Calculated properties

DFT-PBEsol predicts that cubic MnZn3 (#221) (remark: not the ground state) has a DOS near E_F (about ±0.2 eV) of 0.560 states/eV per atom, a mean Fermi speed of 4.653 10⁵ m/s, a spin polarisation of the electronic states near the Fermi level of -12.58 % and a largest atomic spin magnetic moment of 2.551 Bohr magnetons. In experiments on MnZn3 (α), the ordered moment is 2.5 μB (for Mn, neutron diffraction).
DFT (LDA) predicts that Zn6HgTe7 (R3m) has an atomic volume of 28.7 Å³/atom.
r2SCAN+rVV10 predicts that PbTeO3 (P21/m) has an effective mass of electrons of 1.77 mₑ.
DFT (r2SCAN) predicts that orthorhombic ordered W0.75Mo0.25Si2 (#65) ((100) in-plane biaxial strain of +1%) has a distance from W to its farthest first-shell neighbor of 2.644 angstrom and an out-of-plane strain ε_⊥ for the (100) orientation of -0.330 %.
SCAN gives ScBP2 (C2/m) (on the lattice of AlBP2) a DOS near E_F (about ±0.2 eV) of 0.296 states/eV per atom.
PET-OMAD-S (machine-learned potential) predicts that tetragonal Ga2AlYN4 (#82) (-1.6% [001] uniaxial strain) has an atomic volume of 12.5 Å³/atom.
DFT-PBEsol predicts that hexagonal beryllium (Be) (#194) (under 16 GPa) has a ΔV/V_0 of -10.25 %.
DFT-PBE gives rhombohedral Bi2YGd (#166) (remark: doubtful: the average over energy may be far from the value at the Fermi level itself, and can even change the other way) a DOS near E_F (about ±0.2 eV) of 0.227 states/eV per atom, a mean Fermi speed of 3.680 10⁵ m/s and a spin polarisation of the electronic states near the Fermi level of -27.21 %.
MS2 predicts that PbIn (R-3m) has a DOS near E_F (about ±0.2 eV) of 0.446 states/eV per atom and a mean Fermi speed of 12.57 10⁵ m/s.
DFT-PBEsol predicts that thortveitite-type indium disilicate (under 3 GPa) has a distance from Si to its farthest first-shell neighbor of 1.640 angstrom and a ΔV/V_0 of -1.806 %.
rev-vdW-DF2 gives cubic SnKCsCl6 (#216) (-1.6% [001] uniaxial strain) (remark: doubtful) a reciprocal of the direction-averaged inverse hole effective mass of 1.471 mₑ.
DFT-PBEsol gives monoclinic ZrAl2ZnN4 (#6) (under 9 GPa) (remark: doubtful) a reciprocal of the direction-averaged inverse hole effective mass of 1.950 mₑ.